Computed values

beta-Ge3N4 [P63/m] / DFT (PBEsol) / calculated band gap 2.13 eV
Ga3InO6 [Cm] / SevenNet-0 (machine-learned potential) / energy of formation -1.73 eV/atom
In4TeSeS2 [P3m1], biaxially strained by +3% in the (0001) plane / MACE-MPA-0+D3(BJ) (machine-learned potential) / energy relative to the unstrained cell 11.68 meV/atom / mean in-plane stress, positive in tension 1.970 GPa
ZnPbCs2Br6 [Pmm2], at 3 gigapascals / PET-OMat-S (machine-learned potential) / volume 34.0 Å³/atom
NbSSe [P6_3mc] / DFT-LDA / density of states at the Fermi level 0.981 states/eV per atom
GaBSb2 [P-4m2] / DFT (PBEsol) / volume 22.7 Å³/atom
NiPt2TiSi4 [Pm], +0.75% axial strain in the [010] direction / DFT (PBE) / volume 14.8 Å³/atom
PbCdMg2 [Pmm2] / TPSS (remark: doubtful: it includes the strain energy of another functional's geometry) / energy of formation -0.04 eV/atom
bismuth antimonide [R3m] / HSE03 (remark: doubtful: the gap is so narrow that the bands may be crossed or inverted) / calculated smallest direct gap 0.512 eV
GeSi2 [P3m1], +2% axial strain in the [0001] direction / PW91 / calculated smallest direct gap 1.138 eV
In4GaP5 [Imm2] / DFT (PBE) (remark: doubtful: it includes the strain energy of another functional's geometry) / energy of formation -0.27 eV/atom
PbCdSe2 [P3m1] / DFT (PBEsol) (remark: without LO-TO splitting) / top optical phonon 186 cm-1
WMo3S8 [Pmm2] / GFN1-xTB (tight binding) (remark: doubtful: it relaxed to a cell whose proportions differ from the given one's by over 8%) / calculated smallest direct gap 1.248 eV
scandium orthoaluminate [R3] / DFT (PBEsol) (remark: doubtful) / hole mass (harmonic mean over directions) 1.316 m_e
In2SbBi [R3m] / MACE-MPA-0 (machine-learned potential) / lowest optical phonon at the zone centre (negative if imaginary) 32.44 cm⁻¹
InN [P-6m2] / GFN1-xTB (tight binding) (remark: doubtful: the cell is unstable against strain in DFT) / bulk modulus 106 GPa; vs experimental value: InN (wurtzite, P63mc): bulk modulus 139 GPa (from measured elastic constants)